PBE gives Sb$_{2}$AlP$_{3}$ (space group P3m1) a ΔH$_{f}$ of 0.00 eV/atom.
LDA gives CuScO$_{2}$ (space group P4/mmm) a ΔH$_{f}$ of -2.14 eV/atom.
PET-OMat-S (machine-learned potential) gives FeGeSi (space group Ima2) a ΔH$_{f}$ of -0.12 eV/atom.
PBE gives YAl$_{3}$In$_{2}$N$_{6}$ (space group P3m1) a ΔH$_{f}$ of -0.58 eV/atom.
LDA predicts that Cu3O2Se (space group P-6m2) (remark: doubtful: it includes the strain energy of another functional's geometry) has a ΔH$_{f}$ of -0.33 eV/atom.
PBE gives VTiSi$_{2}$ (space group Pmmm) a ΔH$_{f}$ of -0.41 eV/atom.
PBE gives ScPO$_{4}$ (space group I$\bar{4}$) a ΔH$_{f}$ of -2.86 eV/atom.
r2SCAN predicts that TiNbMoSi$_{6}$ (space group P2) (remark: doubtful: it includes the strain energy of another functional's geometry) has a ΔH$_{f}$ of -0.50 eV/atom.
MACE-MPA-0 (machine-learned potential) gives PdAuAgIn (space group R$\bar{3}$m) a ΔH$_{f}$ of -0.23 eV/atom.
LDA gives InHgO (space group P4/mmm) a ΔH$_{f}$ of -0.35 eV/atom.
LDA gives ordered Ta$_{0.5}$Nb$_{0.5}$N (space group Pmm2) (ordered Pmm2 structure with 33% unlike-atom pairs) a ΔH$_{f}$ of -1.80 eV/atom.
LDA predicts that MgSnGe$_{2}$Sb$_{4}$ (space group Cm) has a ΔH$_{f}$ of 0.06 eV/atom.
PBEsol gives Li$_{6}$In$_{5}$Al (space group P3m1) (remark: doubtful: it includes the strain energy of another functional's geometry) a ΔH$_{f}$ of -0.28 eV/atom.
PBEsol predicts that ordered Sc$_{2}$Mg$_{0.5}$Zn$_{0.5}$S$_{4}$ (space group F$\bar{4}$3m) has a ΔH$_{f}$ of -1.72 eV/atom.
PET-OMat-S (machine-learned potential) gives SnCdGe$_{2}$N$_{4}$ (space group Cm) a ΔH$_{f}$ of 0.15 eV/atom.
SevenNet-0 (machine-learned potential) gives Ba$_{2}$PdHgO$_{4}$ (space group P4/mmm) a ΔH$_{f}$ of -1.56 eV/atom.
PBE predicts that CdZnNb$_{2}$Se$_{7}$ (space group C2) has a ΔH$_{f}$ of -0.48 eV/atom.
LDA gives Hf$_{2}$Ti$_{3}$B$_{2}$C$_{3}$ (space group Cm) (remark: doubtful: it includes the strain energy of another functional's geometry) a ΔH$_{f}$ of -0.67 eV/atom.
LAK gives LaPbGe (space group P$\bar{6}$m2) (remark: doubtful: it includes the strain energy of another functional's geometry) a ΔH$_{f}$ of -0.38 eV/atom.
PBE predicts that In3AlSb3As (space group R3m) has a ΔH$_{f}$ of -0.15 eV/atom.
PBEsol gives Pd$_{2}$LiAg$_{3}$H$_{4}$ (space group Amm2) a ΔH$_{f}$ of -0.08 eV/atom.
PBE predicts that ordered Ge$_{2.5}$Si$_{0.5}$N$_{4}$ (space group Pm) has a ΔH$_{f}$ of -0.22 eV/atom.
PBEsol gives Hg$_{3}$PO$_{4}$Cl (space group P2$_{1}$3) a ΔH$_{f}$ of -1.19 eV/atom.
r2SCAN gives Th$_{2}$AsPTe$_{2}$ (space group P$\bar{4}$m2) a ΔH$_{f}$ of -1.35 eV/atom.
PW91 gives IrPtO$_{4}$ (space group Cmmm) (remark: doubtful: it includes the strain energy of another functional's geometry) a ΔH$_{f}$ of -0.65 eV/atom.
LDA predicts that Ga3PAsSb (space group P3m1) has a ΔH$_{f}$ of -0.25 eV/atom.
PBE predicts that Na3AsS3 (space group R3c) (remark: doubtful: it includes the strain energy of another functional's geometry) has a ΔH$_{f}$ of -0.85 eV/atom.
r2SCAN+rVV10 gives Al4PAs2Sb (space group Pmm2) (remark: doubtful: it includes the strain energy of another functional's geometry) a ΔH$_{f}$ of -0.50 eV/atom.
rev-vdW-DF2 gives Si$_{2}$SeCTe$_{5}$ (space group P3m1) a ΔH$_{f}$ of 0.51 eV/atom.
PBEsol gives ordered SrHf$_{0.5}$Ti$_{0.5}$O$_{3}$ (space group I4/m) a ΔH$_{f}$ of -3.37 eV/atom.
PET-OMat-S+D3(BJ) (machine-learned potential) gives ordered In$_{0.5}$Ga$_{0.5}$S (space group P$\bar{3}$m1) a ΔH$_{f}$ of -0.63 eV/atom.
PBEsol gives TaVO$_{5}$ (space group Pm) a ΔH$_{f}$ of -2.54 eV/atom.